DFT results

[rev-vdW-DF2//r²SCAN+rVV10] a-SiO2 (4.1 OH/nm²), reaction O-H* + Hf(NEtMe)4 → O-Hf(NEtMe)3* + HNEtMe (Hf(NEtMe)4 = tetrakis(ethylmethylamido)hafnium) at a full inhibitor layer of bis(dimethylamino)dimethylsilane (bound by SiMe2(NMe2)2 + H* → SiC4H12N* + C2H7N; 2.1 per nm²), slab cell with a surface area of 1.45 nm² (remark: not checked against measurements; from a constrained structure, not a true saddle; one patch of a glass that a learned potential made; the slab has a lower form): transition-state energy relative to the separated reactants = 0.23 eV, surface reaction barrier starting from the adsorbed state = 0.96 eV
[LDA on r²SCAN+rVV10 geometries] isolated slab with 8 metal-atom layers built from bulk ferroelectric Pca21 ZrO2 in the (001) orientation, polar axis: c, cell area: 27 Å², adsorbed H2O: 2 per face, H⁺ moved from positive to negative face: 1 (remark: not checked against measurements): E_surf (mean of both faces, relative to the crystal and free H2O at 0 K) = -0.61 J/m^2, relative energy ΔE taking the bulk m-phase (P21/c) and isolated H2O at 0 K as zero = -86.1 meV per cation, relative energy of the parent bulk polymorph, referenced to bulk monoclinic P21/c = 40.1 meV per cation